Formula, System, Functional, Remark, Ground-state q_Bader(C) [e], "net Bader charge of the core-ionized carbon atom, core-hole charge included [e]"
amorphous SiO₂ with a surface Si-CH₃ density of 4.1 nm⁻², "surface C atom (bonded to 3 H, and to F of the adsorbate; 2.0 Å below the adsorbate-free surface's top heavy atom) beside reacted ClF3 (split into ClF (with no bond to the surface), CH3F (with CH3 from the slab, with no bond to the surface) and F (on Si)), coverage 0.69 per nm²", r2SCAN on r2SCAN+rVV10 geometries, "one small patch, and a learned potential made the glass; other products may be lower", 0.53, -0.47